{"compound": "bond scission of adsorbed Al(CH₃)₂Cl that gives Al(CH₃)₂* and Cl* on molybdenum (111)", "method": "optB88-vdW//rev-vdW-DF2", "remark": "this method puts whole depositions too far uphill", "energy of reaction with all species adsorbed separately [eV]": -0.06}
{"compound": "RuI* dissociation to Ru* and I* on the Ru(0001) surface", "method": "rev-vdW-DF2", "remark": "this method puts whole depositions too far uphill; a pose with a barely broken bond is lower", "energy of reaction with all species adsorbed separately [eV]": -0.55}